Computed values

Cu (space group Fm-3m), In-Pt pair (In on Cu's site and Pt on Cu's site), 108-site supercell, 3.56 Å apart, on lattice sites 3.57 Å apart, sharing 4 host neighbours by DFT-r2SCAN → closest Pt-Cu contact 2.58 Å, offset Δr(Pt) from the lattice site 0.00 Å